First-principles data

Hf4IrAu (P4/mmm), +2% uniaxial strain along [001]; DFT-r2SCAN; average transverse strain: -0.722 %
WNb4 (C2/m, No. 12); DFT-HSE06; electronic DOS in a window of about ±0.2 eV centered on the Fermi energy: 0.941 states/eV per atom
Mn2FeCo (Pmm2, No. 25), at a pressure of 4 GPa; OFR2; calculated E_gap: 0.00 eV
ordered AlP0.6Sb0.4 (R3m, No. 160), -4.5% (10-10) biaxial strain; DFT-HSE06 (remark: doubtful: the gap is so narrow that the bands may be crossed or inverted); calculated E_gap: 0.11 eV